DFT results

an N dangling bond (backed by two Ga and one Al) with added F near the interface of Si3N4 on the polar faces of Al0.25Ga0.75N, 1.0 Å into the Al0.25Ga0.75N from interface 2, the N face, (000-1), of Al0.25Ga0.75N against Si3N4 by HISS (remark: one site in one model; a lower structure may be missing; the passivant doesn't stay bonded at the defect; the defect moves or rebonds away from this site; a nearby site is lower; a lower state of another sort isn't counted; its depth differs with its charge; the same calculation in HSE06 missed its lab check) → trap energy E$_T$ − E$_V$ for the 0/-1 transition, with respect to the Al$_{0.25}$Ga$_{0.75}$N valence band 1.83 eV
an Al vacancy near the interface of SiO2 on the polar faces of Al0.25Ga0.75N, 3.9 Å into the Al0.25Ga0.75N from interface 2, the N face, (000-1), of Al0.25Ga0.75N against SiO2, at a site bonded to 4 N by TASK (remark: one site in one model; not converged with the cell's size; the same calculation in HSE06 missed its lab check) → trap energy E$_T$ − E$_V$ for the 0/-2 transition, with respect to the Al$_{0.25}$Ga$_{0.75}$N valence band 1.15 eV